First-principles data

| compound | symmetry | theory | remark | volume [Å³ per atom] |
|---|---|---|---|---|
| hexagonal CaMgAl | P-62m | MACE-MPA-0 (machine-learned potential) | doubtful: it relaxed to a cell whose proportions differ from the given one's by over 8% | 25.5 |
| V4GaSi | P4/mmm | MS-PBEl | - | 13.4 |